DFT results

With DFT-PBE, we obtain for B2BaCuO5 (C2, No. 5) (ε_biax = +4.5% in the (001) plane) a longest distance from Cu to its first shell of neighbours of 1.988 Å and a strain normal to the (001) plane of -5.279 %.